Calculated properties

Within MACE-MPA-0 (machine-learned potential), a (001) slab of Pb2O3 [P21/c, monoclinic] (10.8 Å film) is found to have a γ_surf of 0.63 J/m2.
Within r2SCAN+rVV10+SOC, chlorine on the selenium site (site 2 of 4) in WTaSe2Te2 [P3m1, trigonal] (1 in 12) (remark: doubtful: it includes the strain energy of another functional's geometry) is found to have a substitutional energy of -0.75 eV.
A (11-20) surface slab of CuMg2Ca2 (about 8 Å thick (on the ordered crystal's own axes), with Li for the outermost Ca) was studied in r2SCAN, where its WF equals 3.42 eV.
A neutral sodium vacancy defect (next to 2 F and 5 O) in Na2SVO4F3 [P-1, triclinic] (44-atom cell) was studied in HSE06, where its total spin moment per cell equals 7 μ_B.
Within PBEsol, VTi2Si3 [Amm2, orthorhombic] is found to have a cell volume per atom of 13.7 Å3/atom.
A neutral lanthanum vacancy defect in InPd2La2 [P4/mbm, tetragonal] (30-atom cell) was studied in vdW-DF, where its density of states within about 0.4 eV of the Fermi energy equals 0.674 states/eV per atom.
Cadmium on the silver site in Ag2MgSiSSe3 [Cm, monoclinic] (1 in 8) was studied in r2SCAN, where its calculated maximum bandgap in the neighbourhood of the Fermi energy equals 1.159 eV and its calculated HOMO-LUMO gap equals 0.000 eV.
Within LDA, the (110) surface of SrCO3 [Ama2] (5.4 Å film) (remark: doubtful: it includes the strain energy of another functional's geometry) is found to have a γ_surf of 0.58 J/m2.
Within PBEsol, scandium on the lanthanum site in Al2LaBaO6 [Fm-3m, cubic] (1 in 4) is found to have a density of states within about 0.4 eV of the Fermi energy of 0.608 states/eV per atom.
Within HSE12s, the (001) surface of Nb4CrN5 [I4/m] (8.6 Å film) is found to have a calculated electronic band gap of 0.00 eV.
Within PET-MAD-S 1.6 (machine-learned potential), RhNb4Ti4 [I4/mmm, tetragonal] (remark: doubtful: the cell is unstable against strain in DFT) is found to have a C44 of 30.76 GPa, a Poisson's ratio from the Hill-averaged bulk and shear moduli of 0.376, a longitudinal sound velocity v_l (polycrystalline) of 5.012 km/s, an isotropic aggregate V_S of 2.236 km/s and an elastic-constant Debye temperature T_D of 292.4 K.
SnHgCa [P63mc, hexagonal] was studied in MS-B86bl, where its density of states within about 0.2 eV of the Fermi energy equals 0.147 states/eV per atom.
Sodium on the magnesium site (site 2 of 2) in CdMg3O4 [Pmn21, orthorhombic] (1 in 12) was studied in B1WC, where its total spin moment per cell equals 1 μ_B and its largest local magnetic moment (spin contribution) equals 0.160 μ_B.
The (10-10) surface of RuAl6Si2 [P-62m] (5.8 Å film) was studied in HISS (remark: doubtful: it includes the strain energy of another functional's geometry), where its γ_surf equals 0.96 J/m2.
Manganese on the iron site in Fe2HfSr3O9 [P-3m1, trigonal] (1 in 6) was studied in r2SCAN+rVV10, where its substitutional energy equals -1.73 eV.
Within PBEsol, zirconium on the titanium site in TiBaS4 [C2/c, monoclinic] (1 in 8) is found to have a substitutional energy of -0.49 eV.